DFT results

TlCuZrSe3 (Cmcm) / DFT (r2SCAN) / ΔE_f -1.03 eV per atom